First-principles data

NaCuF₃ [Pnma], (100) surface, 5.6 Å film by PBEsol → maximum site-projected spin moment 0.563 Bohr magnetons
HfCrRuAl [F-43m], (110) surface, 19.8 Å film by r2SCAN → maximum site-projected spin moment 3.605 Bohr magnetons
zircon GdVO₄ by r2SCAN → maximum site-projected spin moment 6.934 Bohr magnetons
CrTeSe4 [P2/m] by HSE06 → maximum site-projected spin moment 3.050 Bohr magnetons
YUO₄ [I4₁/amd] by optPBE-vdW → maximum site-projected spin moment 1.064 Bohr magnetons
LaRuSbO₆ [P312], (11-20) surface, 10.5 Å film by N12 → maximum site-projected spin moment 1.214 Bohr magnetons
LaCrF₆ [Fm-3m] by r2SCAN+rVV10 → maximum site-projected spin moment 2.543 Bohr magnetons
Fr₂NaFeCl₆ [Fm-3m], (110) surface, 11.0 Å film by r2SCAN → maximum site-projected spin moment 4.068 Bohr magnetons